PBEsol predicts that Al_3/θ-TaN(0001) with 1 ML NH occupying the next N sites (lowest-energy flat-lying configuration) (remark: an idealized termination) has a minimum Al-Al interatomic distance in the cluster of 2.85 Å, a shortest distance to a surface N atom of 1.92 Å, an overall charge state of the cluster from Bader charge analysis of 4.19 e, a net spin magnetization of the cluster by Hirshfeld partitioning of 0.0 μB and an adhesion energy of the cluster to the support, without cluster relaxation energy (positive = attractive) of 6.29 eV.